With r2SCAN with HSE06 band edges, we obtain for the point defect H(i) in Al6C3N2 in R-3m (in the growth that favours it most) (remark: further charges may be stable) a defect formation energy at the valence band maximum (q = +1) of 0.40 eV and a defect formation energy at the valence band maximum (q = -1) of 1.27 eV.

Calculations on the (001) facet of SrCa2SnTe4 in P2/m (terminated by a half-occupied layer of SrSn, with 2 Te beneath, from the bulk band edges) with r2SCAN+rVV10 yield an ionization potential (IP) of 3.30 eV.

Calculations on a V(Ca)-Y(Ca) pair in CaF2 in Fm-3m with r2SCAN yield a charge-state transition level (0/−) referenced to the VBM of 0.53 eV.

With r2SCAN with HSE06 band edges, we obtain for As on Sn's site in half-Heusler ZrNiSn in F-43m (remark: further charges may be stable) a charge-state transition level (+/0) referenced to the VBM of 0.57 eV and a charge-state transition level (+/0) under the CBM of 0.01 eV.